Computed values

- SrPdBr6 (R-3, No. 148): DFT (PBEsol) me* 1.59 m_0
- Pb4SnS3Se2 (I4/mmm, No. 139), at p = 2 GPa: DFT (PBEsol) theoretical E_gap 0.00 eV
- Mn5Ga (Cmmm, No. 65): DFT (PBEsol) incompressibility 225 GPa
- ZrNbVN3 (Imm2, No. 44), biaxially strained by -1.6% in the (001) plane: DFT (PBEsol) lattice constant a 3.014 angstrom, unit cell dimension b 4.306 angstrom, unit cell dimension c 9.412 angstrom, theoretical density 7.534 g/cm^3, average nearest-neighbor distance 2.110 angstrom, min. N–1NN distance 2.041 angstrom
- MgSnO2 (I4mm, No. 107): rev-vdW-DF2 lattice constant a 3.848 angstrom, unit cell dimension c 9.311 angstrom, theoretical density 4.216 g/cm^3, average nearest-neighbor distance 2.066 angstrom
- Ga7AlTeSe7 (P3m1), +1% uniaxial strain along [1-100], other dimensions held: HSE06+D3 theoretical E_gap 1.48 eV
- 1T-VS2 (P-3m1), at 1.5 GPa: SCAN+rVV10 theoretical E_gap 0.00 eV
- PbSn4S5 (R-3m, No. 166): r2SCAN meta-GGA theoretical density 5.609 g/cm^3, average nearest-neighbor distance 2.913 angstrom, lattice constant a 4.131 angstrom, unit cell dimension c 50.62 angstrom, mean distance d_avg of the 6 nearest atoms from the S site 2.922 angstrom [experimental value: PbSn4S5 (montesite): density 5.66 g/cm³ (natural, massive; species status uncertain)]
- RbCd4Bi3 (P4/mmm, No. 123): HSE06 hybrid DFT (remark: doubtful: it includes the strain energy of another functional's geometry) formation energy -0.17 eV atom⁻¹
- LiTlGeF6 (F-43m): DFT (PBEsol) theoretical E_gap 4.35 eV
- MnFeNi6 (P4/mmm), +3.6% shear strain between [110] and [001]: MEAM (force field) ΔE vs. the undeformed cell 4.596 meV per atom, shearing stress (τ) 3.634 GPa
- W2Co2Ni3 (Cmmm, No. 65): EAM (force field) (remark: without LO-TO splitting) ω_max(Γ) 318 1/cm